Compound	Symmetry	Theory	ΔHf [eV/atom]
Mn2CoRh	Immm	r2SCAN meta-GGA	-0.26
LaYCrO6	P1, #1	r2SCAN meta-GGA	-3.00
Cu2Se3	P2/m	r2SCAN+rVV10	-0.15
ordered Cd0.5Zn0.5SnSb2	P2_1, #4	r2SCAN+rVV10	0.05
YCuAlP	P4/nmm, #129	r2SCAN+rVV10	-1.00
CoRh2Be	P4/mmm, #123	r2SCAN meta-GGA	-0.30
ilmenite-type CaPbO3	-	r2SCAN+rVV10	-2.02
Pt48B25N20	P-4, #81	r2SCAN meta-GGA	-0.47